{"compound": "Cr8Rh", "space_group": "I4/mmm", "system": "neutral Cr vacancy (8-fold site), 27-atom cell, Rh-rich", "method": "DFT (PBEsol)", "formation energy [eV]": 1.93}
{"compound": "In5AlN5As", "space_group": "P1", "system": "neutral In vacancy (site 1 of 5), 24-atom cell, from the pure elements", "method": "r2SCAN+D3(BJ)", "remark": "doubtful: it includes the strain energy of another functional's geometry", "formation energy [eV]": 2.02}
{"compound": "Ta₃HfC₄", "space_group": "Cmmm, #65", "system": "neutral C vacancy defect (next to 1 Hf and 5 Ta), 32-atom cell, from the pure elements", "method": "SevenNet-0 (machine-learned potential)", "formation energy [eV]": 0.97}
{"compound": "TiNb₂HfO₈", "space_group": "Pm, #6", "system": "neutral Nb vacancy defect (site 2 of 2), 24-atom cell, from the pure elements", "method": "DFT (PBEsol)", "formation energy [eV]": 4.96}
{"compound": "CuAu₈", "space_group": "I4/mmm, #139", "system": "neutral Cu-on-Au antisite defect (next to 10 Au and 2 Cu), 27-atom cell, Cu-rich", "method": "r2SCAN meta-GGA", "formation energy [eV]": -0.02}
{"compound": "ilmenite cadmium metastannate", "space_group": "R3̄, #148", "system": "neutral Cd-on-Sn antisite defect, 40-atom cell, from the pure elements", "method": "AM05", "remark": "doubtful: it includes the strain energy of another functional's geometry", "formation energy [eV]": 5.38}
{"compound": "Ti₃SiO₈", "space_group": "P2/m, #10", "system": "neutral O vacancy defect (site 2 of 4), 48-atom cell, from the pure elements", "method": "r2SCAN meta-GGA", "remark": "doubtful", "formation energy [eV]": 5.19}
{"compound": "CdHg3Zn4S8", "space_group": "P3m1", "system": "neutral S vacancy (site 6 of 8), 48-atom cell, from the pure elements", "method": "DFT (PBEsol)", "formation energy [eV]": 3.52}
{"compound": "Cs₅H₄Br", "space_group": "C2/m, #12", "system": "neutral Cs vacancy defect (next to 6 H), 30-atom cell, from the pure elements", "method": "LAK", "remark": "doubtful: it includes the strain energy of another functional's geometry", "formation energy [eV]": 3.12}
{"compound": "platinum sesquisulfide (Pt₂S₃)", "space_group": "R3̄m, #166", "system": "neutral S vacancy defect (site 3 of 3), 40-atom cell, Pt-rich", "method": "rMS-RPBEl", "remark": "doubtful: it includes the strain energy of another functional's geometry", "formation energy [eV]": 0.90}
{"compound": "AlSc₇N₈", "space_group": "Pmmm, #47", "system": "neutral N vacancy defect (site 3 of 4), 32-atom cell, from the pure elements", "method": "HSE06 hybrid DFT", "remark": "doubtful: it includes the strain energy of another functional's geometry", "formation energy [eV]": 3.98}
{"compound": "HfZrNb2N4", "space_group": "P-6m2", "system": "neutral Hf-on-Zr antisite, 32-atom cell, from the pure elements", "method": "HSE06 hybrid DFT", "remark": "doubtful: it includes the strain energy of another functional's geometry", "formation energy [eV]": 0.18}
{"compound": "Pd₄HfMg₃", "space_group": "P4/mmm, #123", "system": "neutral Mg-on-Pd antisite defect (next to 8 Mg and 6 Pd), 32-atom cell, from the pure elements", "method": "DFT (PBEsol)", "formation energy [eV]": 1.27}
{"compound": "Al₃GaN₄", "space_group": "Cc, #9", "system": "neutral Ga-on-Al antisite defect (site 3 of 3), 32-atom cell, from the pure elements", "method": "r2SCAN meta-GGA", "formation energy [eV]": 1.93}
{"compound": "Pt₆CaB₂", "space_group": "P3̄1m, #162", "system": "neutral B vacancy defect, 27-atom cell, from the pure elements", "method": "HSE06 hybrid DFT", "remark": "doubtful: it includes the strain energy of another functional's geometry", "formation energy [eV]": 2.27}
{"compound": "GaInB₂N₄", "space_group": "I4̄2m, #121", "system": "neutral Ga-on-B antisite defect, 72-atom cell, from the pure elements", "method": "HSE06 hybrid DFT", "formation energy [eV]": -0.38}
{"compound": "Sb₄Te₂S", "space_group": "R3̄m, #166", "system": "neutral S vacancy defect, 28-atom cell, from the pure elements", "method": "PET-MAD-S 1.6+D3(BJ) (machine-learned potential)", "formation energy [eV]": 1.72}
{"compound": "GaFrP", "space_group": "Immm, #71", "system": "neutral Ga-on-P antisite defect, 30-atom cell, from the pure elements", "method": "r2SCAN+SOC", "formation energy [eV]": 1.65}
{"compound": "Ge₂STe", "space_group": "Cc, #9", "system": "neutral S vacancy defect, 32-atom cell, from the pure elements", "method": "MACE-MPA-0 (machine-learned potential)", "formation energy [eV]": 1.24}
{"compound": "AlYGe", "space_group": "I4/mmm, #139", "system": "neutral Y vacancy defect, 30-atom cell, from the pure elements", "method": "r2SCAN meta-GGA", "remark": "doubtful", "formation energy [eV]": 2.95}
{"compound": "RuHf₂Ge₂", "space_group": "P4/mbm, #127", "system": "neutral Hf vacancy defect, 30-atom cell, from the pure elements", "method": "mBEEF", "remark": "doubtful: it includes the strain energy of another functional's geometry", "formation energy [eV]": 3.04}
{"compound": "Mn₄TiHf", "space_group": "F4̄3m, #216", "system": "neutral Hf-on-Ti antisite defect, 24-atom cell, from the pure elements", "method": "PET-OMat-S (machine-learned potential)", "formation energy [eV]": 0.05}
{"compound": "Zr₂IBr₅", "space_group": "Amm2, #38", "system": "neutral I-on-Br antisite defect (site 2 of 3), 32-atom cell, from the pure elements", "method": "DFT-LDA", "remark": "doubtful: it includes the strain energy of another functional's geometry", "formation energy [eV]": 0.50}
{"compound": "Pb5SSe3Te", "space_group": "I4mm", "system": "neutral H interstitial, 30-atom cell, from the pure elements", "method": "vdW-DF2", "remark": "doubtful: it includes the strain energy of another functional's geometry", "formation energy [eV]": 2.19}